According to PBE0-D3(BJ) on r2SCAN+rVV10 geometries, the reaction Si-O + NH3 → Si-NH2 + H-O of one molecule with one Si-O bond in a-SiO2 (normal density, bond-switching model) (a single typical 1.62 Å bond between the attacked Si (bound to 4 O) and the leaving O (bound to 2 Si, bond angle 157°)) (remark: barely checked against measurements; the glass is a bond-switching model; probably about 0.2 eV too low, to judge by coupled cluster on molecules) has a transition-state energy relative to the gas-phase molecule and pristine glass of 1.99 eV and an E_act with respect to the molecule's most favorable state next to the bond of 2.18 eV. At the rev-vdW-DF2//r2SCAN+rVV10 level, the reaction HfCpCl3 → C5H4Cl3Hf* + H* (by C-H scission; HfCpCl3 = trichloro(cyclopentadienyl)hafnium) at a full inhibitor layer of bis(dimethylamino)dimethylsilane (bound by SiMe2(NMe2)2 → SiC4H12N* + C2H6N*; 1.3 per nm²) on pristine W(110) (1.48 nm² supercell) (remark: not checked against measurements; the inhibitors move aside, over an unknown barrier) shows an energy of the transition state with respect to the separated reactants of 1.00 eV, an activation energy from the adsorbed state of 1.48 eV, a change in transition-state energy on inhibition, inhibited minus uninhibited, most favourable site on each surface of 3.45 eV and a ΔE_rxn (separated reactants → adsorbed products) of 0.24 eV.